DFT-PBEsol predicts that monoclinic (P21/c) Hf0.5Zr0.5O2 with Y on 12.5% and Ce on 6.25% of cation sites and compensating vacancies on 3.12% of O sites (stress-free, one quasi-random Hf13Zr13Y4Ce2O62 cell) (remark: the monoclinic phase is strongly distorted) has a mean static permittivity (at fixed strain) of 19.9, a lowest principal static permittivity (at fixed strain) of 18.3, a middle principal static permittivity (at fixed strain) of 19.5 and a highest principal static permittivity (at fixed strain) of 22.0. transition-state theory on r2SCAN+rVV10 predicts that the reaction O-H* + SiMe2(nOct)(NMe2) → O-SiMe2(nOct)* + HNMe2 (SiMe2(nOct)(NMe2) = (dimethylamino)dimethyl(octyl)silane) on SiOCH, modeled as methylated amorphous SiO2 with 2.8 Si-CH3 and 1.4 OH per nm² (2.90 nm² cell, gas at 10 Pa) (remark: this method missed its lab check on sticking probabilities; one patch of a glass that a learned potential made; the slab may have a lower form) has a log10 of the net rate per site in s⁻¹, ignoring competing reactions (150 °C) of -1.4, a log10 of the net rate per site in s⁻¹, ignoring competing reactions (250 °C) of -2.2, a log10 of the net rate per site in s⁻¹, ignoring competing reactions (350 °C) of -2.7 and a log10 of the net rate per site in s⁻¹, ignoring competing reactions (450 °C) of -3.0. DFT-HSE06 gives Hf on Ge's site in zinc-blende GeSi (F-43m) an only stable charge of 0.00 e. HSE06 + transition-state theory with a kT/h prefactor predicts that O vacancy close to the Si(001)/HfO2 interface (1.1 Å into the amorphous HfO2 from interface 1, the upper (001) face of Si against HfO2, total charge +1, reaction: H in the O vacancy → the vacancy + H on a nearby anion) (remark: one path at one site in one model; not checked against measurements) has a log10 of the zero-point-corrected forward rate per second (at 125 °C) of -5.4 and a log10 of the zero-point-corrected forward rate per second (at 400 °C) of 2.3. r2SCAN+rVV10 gives a wurtzite Al0.67Sc0.33N(0001) film sandwiched between two Mo(110) electrodes under short-circuit boundary conditions (8 cation planes thick, ordered alloy with zigzag chains of the rarer cation, bcc Mo strained to fit the film, abrupt single-domain model, with 1 N added for each outermost cation at its top interface, at the bottom electrode) (remark: this method missed its lab check; an electrode reconstructed; includes any change in the interface's bonding) a change in the electron barrier on polarization switching (pointing away from the electrode minus toward it) of -0.19 eV, a change in the electron barrier on polarization switching (pointing away from the electrode minus toward it, scaled to a thick film) of -0.19 eV and an effective screening length of -0.008 Å. PBEsol + Boltzmann transport predicts that Pd2B (Pnnm) (remark: the same calculation in r2SCAN missed its lab check) has a phonon-limited resistivity at 373 K (along a) of 12.9 μΩ cm, a phonon-limited resistivity at 373 K (along b) of 9.55 μΩ cm, a phonon-limited resistivity at 373 K (along c) of 29.3 μΩ cm and a phonon-limited resistivity at 373 K (averaged over directions) of 13.9 μΩ cm. DFT-r2SCAN gives a Zn atom (bonded to 4 O; 3.13 Å from the defect) at an O vacancy (charge +2; the missing O was bonded to 2 Ga and 1 Zn; nearest metals Ga at 1.6 Å, Zn at 1.9 Å, Zn at 2.5 Å, Ga at 2.8 Å and Zn at 3.1 Å) in amorphous InGaZnO4 (remark: such values missed their lab check; a learned potential made the glass; includes a lasting rearrangement of the glass) a quadrupole coupling C_Q of ⁶⁷Zn of -9.0 MHz and a field-gradient asymmetry η of 0.16. scalar-relativistic LDA gives the argon–krypton neutral-atom pair in isolation (lowest electronic state found, head-on collision, by centre-of-mass energy) (remark: the same calculation in r2SCAN missed its lab check on noble gases' repulsion below 80 eV) a distance of closest approach (at 1 eV) of 2.468 Å, a distance of closest approach (at 3 eV) of 2.173 Å, a distance of closest approach (at 10 eV) of 1.810 Å, a distance of closest approach (at 30 eV) of 1.443 Å, a distance of closest approach (at 100 eV) of 1.075 Å and a distance of closest approach (at 300 eV) of 0.792 Å. HSE06 (relaxed in HSE06) predicts that O_i in a-In-Ga-Zn-O (In:Ga:Zn = 1:3:2) (at a site where it rests at charge 0 as a peroxide ion, with O bonded to Ga at 1.96 Å, Zn at 2.13 Å, and O bonded to Ga at 1.94 Å, Ga at 2.19 Å) (remark: a learned potential made the glass; not checked against measurements, and a related check on crystals missed; the RPA puts such levels lower in energy; one site in one model) has a transition level below conduction band (0/-2) of 1.07 eV. RPBE + harmonic transition-state theory on rescaled rev-vdW-DF2 geometries and vibrations predicts that H in-diffusion at Ru(10-15) (stepped surface) (1.0 H atoms/nm², from its most stable site on the surface to that up to 2.15 Å deep, no tunneling) has a log10 of the rate constant in s⁻¹ (200 °C) of -0.7, a log10 of the rate constant in s⁻¹ (300 °C) of 1.7 and a log10 of the rate constant in s⁻¹ (400 °C) of 3.4. RPA@PBEsol//r2SCAN+rVV10 gives SiCl4 adsorbed on the clean MgO(100) surface (coverage 0.71 per nm², intact) (remark: not checked against measurements; a bond of the surface opens) an adsorption energy (negative if bound) of -1.16 eV. r2SCAN + T-matrix and Boltzmann transport gives a Sc-on-Si substitution in beta-Si3N4 (charge -1, no free-carrier scattering, 1e20 defects/cm³) (remark: this method missed its lab check on dopants that give free carriers; the defect's scattering is probably a little low; this method makes the pure crystal's conductivity far too high) a lattice thermal conductivity at 300 K (perpendicular to c) of 63.7 W/(m K) and a lattice thermal conductivity at 300 K (along c) of 115 W/(m K).